Relaxed structures from a DFT study of interstitial As at the Frank partial of interstitial type in Si (Fd-3m)

They can include metastable forms and reference structures, such as a clean host or a free molecule. Learned potentials proposed many of the starting structures, and made any amorphous part.

The defect in the dipole's cell (AsSi624, charge +1), relaxed in r2SCAN:
625
Lattice="20.0514 -20.3168 -0.0005 20.2121 20.3168 -0.0013 0 0 15.3992" pbc="T T T"
Si 25.353 -12.4 0.019
Si 18.647 -9.757 0.021
Si 14.118 -9.158 0.008
Si 20.897 -9.01 0.038
Si 14.135 -6.767 0.043
Si 23.324 5.923 0.045
Si 25.554 6.809 0.015
Si 18.798 9.018 0.031
Si 21.044 9.773 0.009
Si 14.339 12.385 0.018
Si 25.367 -10.059 0.053
Si 27.654 -9.538 0.096
Si 27.646 -7.158 0.106
Si 20.924 -6.657 0.073
Si 29.911 -6.581 0.115
Si 23.206 -5.971 0.089
Si 16.371 -5.897 0.065
Si 29.935 -4.182 0.136
Si 23.256 -3.588 0.125
Si 16.385 -3.518 0.111
Si 25.555 -2.889 0.142
Si 11.801 -2.81 0.119
Si 18.664 -2.738 0.116
Si 21.032 2.752 0.103
Si 23.306 3.543 0.083
Si 16.45 3.6 0.126
Si 16.494 5.974 0.088
Si 9.776 6.556 0.126
Si 18.771 6.667 0.064
Si 12.04 7.133 0.11
Si 12.039 9.512 0.092
Si 14.323 10.043 0.052
Si 18.715 -0.367 0.174
Si 25.514 -0.448 0.208
Si 20.992 0.38 0.164
Si 14.164 2.89 0.157
Si 9.756 4.161 0.173
Si 14.177 0.47 0.271
Si 11.916 -0.296 0.423
As 29.597 0.417 1.069
Si 8.3 -1.336 1.476
Si 6.013 -1.134 1.603
Si 33.607 1.122 1.606
Si 35.806 -1.944 1.741
Si 33.675 -1.134 1.659
Si 5.95 1.127 1.661
Si 3.84 1.956 1.748
Si 22.087 18.351 1.741
Si 19.733 -19.147 1.766
Si 6.386 -4.761 1.844
Si 8.504 -3.63 1.842
Si 37.795 1.977 1.755
Si 22.129 16.011 1.838
Si 19.941 19.16 1.764
Si 24.114 -16.062 1.876
Si 17.554 -15.997 1.853
Si 19.75 -15.203 1.865
Si 26.439 -13.256 1.943
Si 13.087 -13.158 1.886
Si 19.75 -12.872 1.904
Si 15.272 -12.209 1.901
Si 21.986 -12.145 1.922
Si 15.277 -9.856 1.932
Si 10.81 -9.565 1.897
Si 17.506 -9.01 1.949
Si 10.857 -7.187 1.891
Si 33.335 -4.765 1.914
Si 35.621 -4.25 1.873
Si 6.359 4.737 1.9
Si 33.326 4.845 1.872
Si 26.72 6.061 1.939
Si 28.84 7.225 1.898
Si 22.193 9.036 1.936
Si 28.887 9.605 1.893
Si 24.419 9.9 1.915
Si 17.707 12.149 1.917
Si 24.429 12.256 1.884
Si 19.938 12.884 1.895
Si 13.255 13.23 1.949
Si 26.612 13.231 1.867
Si 19.936 15.215 1.857
Si 28.738 -10.452 2.024
Si 22.011 -9.808 1.959
Si 24.288 -9.184 1.98
Si 31.003 -7.514 2.029
Si 24.315 -6.818 2.011
Si 17.522 -6.65 1.986
Si 26.6 -6.204 2.035
Si 12.979 -6.027 1.972
Si 19.785 -5.879 2.001
Si 12.969 -3.592 2.033
Si 19.819 -3.516 2.036
Si 22.109 -2.785 2.049
Si 15.23 -2.736 2.043
Si 24.466 2.762 2.012
Si 19.882 3.53 2.027
Si 26.723 3.616 1.968
Si 31.174 3.825 1.957
Si 19.914 5.894 1.991
Si 13.107 6.2 2.038
Si 22.175 6.675 1.969
Si 15.387 6.819 2.01
Si 8.692 7.487 2.037
Si 15.411 9.18 1.978
Si 17.684 9.814 1.953
Si 10.954 10.426 2.02
Si 26.648 -3.788 2.074
Si 22.147 -0.409 2.089
Si 17.575 0.42 2.107
Si 24.42 0.367 2.134
Si 31.414 1.554 2.117
Si 17.595 2.796 2.052
Si 10.79 3.153 2.131
Si 13.069 3.794 2.073
Si 28.969 -3.288 2.18
Si 15.308 -0.342 2.167
Si 10.875 0.718 2.424
Si 29.22 -0.988 2.88
Si 8.824 -0.065 3.338
Si 5.034 -1.923 3.55
Si 7.148 1.596 3.581
Si 34.617 1.928 3.564
Si 20.751 -18.342 3.692
Si 32.724 -1.644 3.7
Si 2.88 -1.155 3.655
Si 36.821 -1.149 3.674
Si 2.838 1.156 3.671
Si 36.783 1.167 3.667
Si 18.915 18.356 3.683
Si 20.827 -16.001 3.785
Si 23.044 -15.264 3.803
Si 16.463 -15.23 3.785
Si 23.075 -12.95 3.843
Si 16.428 -12.906 3.821
Si 18.642 -12.099 3.834
Si 11.953 -10.213 3.83
Si 9.707 -6.534 3.805
Si 5.18 -4.211 3.759
Si 9.727 -4.145 3.789
Si 31.109 0.005 3.827
Si 7.441 3.88 3.821
Si 34.506 4.224 3.778
Si 32.121 7.744 3.819
Si 25.579 9.19 3.839
Si 27.738 10.261 3.818
Si 21.05 12.114 3.822
Si 27.783 12.624 3.796
Si 23.261 12.927 3.804
Si 16.616 12.952 3.838
Si 23.224 15.247 3.768
Si 16.646 15.267 3.799
Si 18.859 16.012 3.777
Si 25.355 -12.397 3.868
Si 25.372 -10.054 3.903
Si 18.649 -9.757 3.87
Si 27.657 -9.53 3.945
Si 14.118 -9.154 3.861
Si 20.899 -9.009 3.887
Si 14.135 -6.764 3.895
Si 20.926 -6.658 3.921
Si 23.208 -5.971 3.938
Si 16.371 -5.895 3.914
Si 32.277 -3.908 3.854
Si 27.908 2.848 3.913
Si 23.314 3.537 3.937
Si 29.927 4.256 3.871
Si 23.327 5.918 3.895
Si 16.494 5.975 3.937
Si 29.963 6.626 3.852
Si 18.772 6.668 3.913
Si 25.56 6.796 3.865
Si 18.798 9.018 3.879
Si 12.04 9.511 3.944
Si 21.044 9.773 3.858
Si 14.324 10.04 3.903
Si 14.342 12.38 3.873
Si 27.663 -7.147 3.961
Si 29.943 -6.621 3.996
Si 23.254 -3.594 3.97
Si 16.385 -3.516 3.96
Si 25.545 -2.886 3.998
Si 11.8 -2.81 3.968
Si 18.665 -2.738 3.964
Si 18.721 -0.367 4.02
Si 21 0.379 4.008
Si 21.038 2.751 3.952
Si 14.164 2.89 4.006
Si 16.45 3.6 3.974
Si 9.754 4.159 4.022
Si 9.775 6.554 3.976
Si 12.04 7.132 3.96
Si 29.975 -4.248 4.071
Si 25.565 -0.463 4.072
Si 14.175 0.47 4.118
Si 11.914 -0.296 4.271
Si 27.835 0.317 4.256
Si 8.298 -1.335 5.325
Si 6.011 -1.134 5.452
Si 5.946 1.127 5.511
Si 33.778 1.141 5.543
Si 19.737 -19.147 5.611
Si 33.861 -1.122 5.623
Si 31.511 1.381 5.64
Si 3.835 1.956 5.598
Si 37.8 1.98 5.603
Si 22.08 18.355 5.585
Si 19.93 19.159 5.609
Si 24.113 -16.062 5.725
Si 17.559 -15.995 5.704
Si 19.754 -15.203 5.716
Si 13.086 -13.195 5.734
Si 10.855 -7.182 5.742
Si 6.385 -4.76 5.693
Si 35.647 -4.263 5.736
Si 8.504 -3.629 5.691
Si 35.942 -1.971 5.654
Si 31.194 3.687 5.736
Si 6.358 4.737 5.749
Si 33.317 4.796 5.716
Si 24.43 12.254 5.73
Si 19.938 12.885 5.743
Si 26.612 13.232 5.716
Si 19.936 15.216 5.706
Si 22.127 16.015 5.685
Si 26.439 -13.256 5.792
Si 19.753 -12.872 5.754
Si 15.268 -12.224 5.75
Si 21.988 -12.145 5.771
Si 15.275 -9.867 5.781
Si 22.011 -9.809 5.808
Si 10.806 -9.557 5.752
Si 24.287 -9.185 5.829
Si 17.504 -9.015 5.798
Si 17.521 -6.654 5.834
Si 12.978 -6.025 5.822
Si 19.784 -5.881 5.848
Si 33.356 -4.762 5.771
Si 26.725 3.617 5.836
Si 19.914 5.893 5.838
Si 26.713 6.062 5.797
Si 22.174 6.674 5.817
Si 28.817 7.261 5.772
Si 22.193 9.035 5.783
Si 15.411 9.179 5.83
Si 28.876 9.63 5.756
Si 17.683 9.815 5.801
Si 24.419 9.897 5.76
Si 17.706 12.151 5.766
Si 13.267 13.232 5.805
Si 28.741 -10.45 5.873
Si 31.019 -7.534 5.902
Si 24.312 -6.821 5.86
Si 26.594 -6.206 5.884
Si 26.633 -3.795 5.917
Si 12.967 -3.59 5.883
Si 19.817 -3.518 5.884
Si 22.107 -2.787 5.895
Si 15.229 -2.736 5.891
Si 22.143 -0.411 5.936
Si 17.595 2.795 5.899
Si 24.469 2.753 5.866
Si 19.881 3.53 5.873
Si 13.068 3.793 5.922
Si 13.107 6.198 5.887
Si 15.387 6.818 5.86
Si 8.692 7.488 5.886
Si 10.962 10.413 5.881
Si 28.913 -3.16 5.981
Si 15.306 -0.342 6.013
Si 17.572 0.42 5.95
Si 24.417 0.355 5.972
Si 10.789 3.152 5.981
Si 28.843 -0.699 6.269
Si 10.875 0.717 6.273
Si 8.823 -0.065 7.188
Si 5.031 -1.921 7.397
Si 30.857 0.037 7.359
Si 7.146 1.596 7.43
Si 20.744 -18.343 7.546
Si 32.56 -1.604 7.475
Si 2.875 -1.157 7.503
Si 2.832 1.156 7.523
Si 34.721 1.954 7.474
Si 20.828 -16.001 7.636
Si 16.473 -15.22 7.636
Si 5.18 -4.21 7.608
Si 9.726 -4.142 7.64
Si 36.9 -1.145 7.574
Si 36.859 1.168 7.55
Si 34.52 4.241 7.633
Si 23.258 12.933 7.647
Si 23.224 15.252 7.613
Si 18.869 16.007 7.636
Si 18.973 18.348 7.566
Si 23.044 -15.265 7.653
Si 23.075 -12.951 7.693
Si 16.435 -12.899 7.671
Si 25.355 -12.397 7.718
Si 18.647 -12.095 7.683
Si 11.955 -10.223 7.674
Si 18.65 -9.756 7.72
Si 14.117 -9.16 7.708
Si 20.898 -9.01 7.736
Si 14.134 -6.768 7.743
Si 9.706 -6.529 7.657
Si 32.263 -3.891 7.68
Si 7.44 3.879 7.67
Si 29.96 4.191 7.668
Si 23.321 5.918 7.745
Si 29.982 6.58 7.669
Si 25.551 6.802 7.715
Si 32.122 7.73 7.658
Si 18.797 9.018 7.727
Si 25.574 9.196 7.689
Si 21.042 9.775 7.704
Si 27.729 10.275 7.678
Si 21.05 12.115 7.67
Si 14.347 12.381 7.728
Si 27.78 12.634 7.652
Si 16.623 12.946 7.697
Si 16.656 15.259 7.663
Si 25.372 -10.054 7.752
Si 27.657 -9.53 7.793
Si 27.657 -7.148 7.806
Si 20.923 -6.66 7.77
Si 29.923 -6.577 7.821
Si 23.202 -5.973 7.786
Si 16.369 -5.898 7.762
Si 23.243 -3.597 7.819
Si 16.382 -3.519 7.808
Si 25.528 -2.886 7.842
Si 11.8 -2.809 7.818
Si 18.659 -2.74 7.811
Si 20.982 0.378 7.848
Si 21.031 2.751 7.8
Si 27.893 2.843 7.776
Si 23.307 3.537 7.783
Si 16.448 3.598 7.821
Si 16.493 5.972 7.785
Si 9.775 6.553 7.825
Si 18.769 6.668 7.76
Si 12.042 7.125 7.813
Si 12.043 9.501 7.8
Si 14.326 10.039 7.756
Si 29.949 -4.179 7.863
Si 25.517 -0.461 7.937
Si 18.709 -0.368 7.864
Si 14.163 2.889 7.855
Si 9.754 4.158 7.872
Si 14.176 0.47 7.967
Si 11.914 -0.296 8.121
Si 27.774 0.32 8.07
Si 8.295 -1.333 9.175
Si 6.007 -1.134 9.302
Si 33.684 1.143 9.339
Si 31.397 1.354 9.269
Si 33.747 -1.119 9.401
Si 5.944 1.127 9.361
Si 3.832 1.955 9.449
Si 19.759 -19.147 9.485
Si 6.383 -4.754 9.545
Si 8.503 -3.626 9.542
Si 35.855 -1.956 9.47
Si 37.828 1.984 9.488
Si 22.135 16.009 9.54
Si 22.109 18.35 9.451
Si 19.969 19.16 9.482
Si 24.112 -16.063 9.576
Si 17.563 -15.992 9.557
Si 19.757 -15.202 9.567
Si 26.438 -13.257 9.642
Si 13.081 -13.201 9.579
Si 19.753 -12.871 9.605
Si 15.264 -12.227 9.597
Si 21.987 -12.146 9.622
Si 15.272 -9.871 9.63
Si 10.808 -9.564 9.596
Si 17.5 -9.018 9.647
Si 10.856 -7.186 9.59
Si 33.333 -4.748 9.61
Si 35.628 -4.256 9.58
Si 31.187 3.66 9.563
Si 6.357 4.736 9.599
Si 33.307 4.789 9.56
Si 26.707 6.072 9.642
Si 28.833 7.229 9.598
Si 22.188 9.041 9.631
Si 28.884 9.608 9.594
Si 24.407 9.919 9.599
Si 17.713 12.144 9.621
Si 24.423 12.27 9.575
Si 19.943 12.881 9.597
Si 13.254 13.243 9.647
Si 26.609 13.24 9.569
Si 19.944 15.211 9.561
Si 28.739 -10.453 9.721
Si 22.008 -9.812 9.658
Si 24.283 -9.189 9.678
Si 31.004 -7.516 9.729
Si 24.304 -6.826 9.708
Si 17.516 -6.657 9.684
Si 26.585 -6.213 9.73
Si 12.979 -6.027 9.671
Si 19.777 -5.886 9.697
Si 12.969 -3.592 9.732
Si 19.806 -3.523 9.732
Si 22.089 -2.792 9.741
Si 15.23 -2.737 9.742
Si 17.589 2.795 9.748
Si 24.454 2.754 9.713
Si 19.873 3.531 9.719
Si 26.71 3.633 9.677
Si 19.908 5.895 9.687
Si 13.108 6.195 9.74
Si 22.165 6.679 9.662
Si 15.388 6.814 9.71
Si 8.691 7.486 9.734
Si 15.414 9.174 9.678
Si 17.687 9.81 9.654
Si 10.955 10.424 9.721
Si 26.619 -3.804 9.753
Si 28.898 -3.164 9.799
Si 22.099 -0.415 9.782
Si 17.571 0.419 9.802
Si 24.35 0.354 9.812
Si 10.789 3.152 9.831
Si 13.069 3.791 9.774
Si 15.306 -0.343 9.864
Si 28.839 -0.711 10.004
Si 10.876 0.717 10.123
Si 8.824 -0.065 11.037
Si 30.839 0.07 11.093
Si 5.043 -1.921 11.257
Si 32.525 -1.597 11.303
Si 7.148 1.596 11.279
Si 34.626 1.932 11.298
Si 20.76 -18.342 11.412
Si 2.891 -1.155 11.367
Si 36.853 -1.147 11.388
Si 2.846 1.156 11.383
Si 36.788 1.167 11.386
Si 18.938 18.351 11.397
Si 20.827 -16 11.49
Si 23.044 -15.265 11.505
Si 16.463 -15.228 11.484
Si 23.073 -12.953 11.544
Si 16.426 -12.907 11.519
Si 18.639 -12.102 11.533
Si 11.955 -10.223 11.522
Si 9.707 -6.53 11.503
Si 5.182 -4.21 11.463
Si 9.727 -4.142 11.489
Si 32.237 -3.887 11.527
Si 7.441 3.88 11.52
Si 29.96 4.173 11.505
Si 34.508 4.226 11.474
Si 29.989 6.568 11.51
Si 25.528 6.853 11.532
Si 32.122 7.729 11.503
Si 25.563 9.228 11.522
Si 27.738 10.266 11.516
Si 21.052 12.113 11.525
Si 27.784 12.628 11.496
Si 16.618 12.948 11.541
Si 23.262 12.926 11.505
Si 23.227 15.246 11.471
Si 16.651 15.262 11.502
Si 18.864 16.008 11.48
Si 25.353 -12.401 11.567
Si 25.366 -10.06 11.601
Si 18.644 -9.761 11.569
Si 27.652 -9.538 11.641
Si 14.117 -9.16 11.557
Si 20.892 -9.017 11.585
Si 14.135 -6.768 11.593
Si 20.913 -6.667 11.619
Si 23.19 -5.985 11.634
Si 16.37 -5.898 11.614
Si 21.019 2.754 11.646
Si 27.871 2.855 11.603
Si 23.287 3.547 11.621
Si 23.314 5.93 11.588
Si 16.494 5.973 11.638
Si 18.771 6.666 11.614
Si 18.798 9.016 11.581
Si 12.039 9.511 11.643
Si 21.044 9.773 11.558
Si 14.325 10.036 11.599
Si 14.343 12.375 11.563
Si 27.645 -7.159 11.651
Si 29.912 -6.589 11.661
Si 29.921 -4.198 11.687
Si 23.225 -3.609 11.662
Si 16.383 -3.519 11.661
Si 25.505 -2.912 11.68
Si 11.801 -2.809 11.668
Si 18.662 -2.74 11.665
Si 25.46 -0.484 11.745
Si 18.705 -0.368 11.721
Si 27.692 0.295 11.741
Si 20.975 0.381 11.706
Si 14.164 2.888 11.707
Si 16.45 3.598 11.674
Si 9.755 4.159 11.722
Si 9.775 6.554 11.675
Si 12.04 7.131 11.66
Si 14.178 0.469 11.819
Si 11.916 -0.296 11.971
Si 8.306 -1.334 13.027
Si 31.317 1.335 13.094
Si 6.019 -1.133 13.158
Si 33.745 -1.129 13.221
Si 5.955 1.127 13.215
Si 33.617 1.133 13.192
Si 19.729 -19.147 13.325
Si 35.855 -1.956 13.307
Si 3.846 1.957 13.304
Si 37.788 1.977 13.321
Si 22.087 18.352 13.295
Si 19.939 19.159 13.319
Si 24.115 -16.061 13.427
Si 17.549 -15.998 13.406
Si 19.745 -15.208 13.418
Si 13.076 -13.203 13.426
Si 15.261 -12.229 13.447
Si 10.81 -9.56 13.443
Si 10.856 -7.183 13.438
Si 6.387 -4.761 13.395
Si 33.34 -4.774 13.43
Si 35.628 -4.258 13.421
Si 8.506 -3.629 13.392
Si 31.183 3.647 13.416
Si 26.645 3.761 13.427
Si 6.359 4.737 13.45
Si 33.302 4.785 13.401
Si 26.684 6.153 13.446
Si 28.844 7.233 13.439
Si 28.889 9.61 13.442
Si 24.43 12.257 13.434
Si 19.939 12.883 13.446
Si 26.614 13.231 13.418
Si 19.937 15.214 13.41
Si 22.129 16.011 13.389
Si 26.439 -13.255 13.492
Si 19.744 -12.879 13.455
Si 21.978 -12.157 13.472
Si 15.271 -9.871 13.48
Si 21.995 -9.825 13.508
Si 24.267 -9.211 13.528
Si 17.501 -9.017 13.498
Si 17.519 -6.656 13.535
Si 12.979 -6.026 13.521
Si 19.783 -5.883 13.55
Si 24.44 2.778 13.545
Si 19.912 5.893 13.541
Si 22.171 6.677 13.518
Si 22.192 9.038 13.485
Si 15.411 9.18 13.528
Si 17.684 9.814 13.503
Si 24.417 9.902 13.463
Si 17.707 12.149 13.468
Si 13.256 13.224 13.483
Si 28.737 -10.451 13.571
Si 31 -7.511 13.576
Si 24.276 -6.856 13.558
Si 26.549 -6.265 13.581
Si 26.549 -3.879 13.598
Si 12.969 -3.591 13.583
Si 19.816 -3.518 13.587
Si 28.798 -3.264 13.617
Si 22.107 -2.787 13.598
Si 15.23 -2.736 13.593
Si 28.63 -0.847 13.594
Si 22.115 -0.407 13.635
Si 17.593 2.795 13.601
Si 19.878 3.53 13.576
Si 13.07 3.794 13.623
Si 13.107 6.199 13.588
Si 15.387 6.818 13.56
Si 8.692 7.488 13.585
Si 10.953 10.428 13.571
Si 15.306 -0.342 13.717
Si 17.572 0.42 13.658
Si 24.375 0.37 13.656
Si 10.79 3.153 13.681
Si 10.879 0.718 13.973
Si 30.685 -0.348 14.555
Si 8.83 -0.066 14.89
Si 5.036 -1.923 15.101
Si 32.533 -1.692 15.104
Si 7.155 1.597 15.132
Si 34.599 1.947 15.123
Si 20.751 -18.343 15.247
Si 2.881 -1.157 15.208
Si 36.838 -1.145 15.234
Si 27.604 0.612 15.193
Si 2.838 1.155 15.224
Si 36.764 1.168 15.231
Si 18.926 18.355 15.247
Si 20.826 -16.002 15.336
Si 16.454 -15.228 15.336
Si 5.181 -4.212 15.309
Si 9.728 -4.145 15.34
Si 27.789 3.033 15.314
Si 34.49 4.239 15.328
Si 27.785 12.623 15.347
Si 23.225 15.247 15.318
Si 18.857 16.011 15.329
Si 23.043 -15.265 15.354
Si 23.073 -12.953 15.394
Si 16.424 -12.904 15.37
Si 18.639 -12.099 15.383
Si 11.954 -10.218 15.37
Si 9.708 -6.534 15.355
Si 32.26 -3.964 15.358
Si 7.443 3.881 15.371
Si 29.976 4.173 15.358
Si 29.994 6.57 15.365
Si 32.125 7.736 15.353
Si 25.576 9.198 15.392
Si 27.739 10.26 15.367
Si 21.051 12.114 15.373
Si 23.261 12.926 15.355
Si 16.616 12.952 15.39
Si 16.643 15.266 15.352
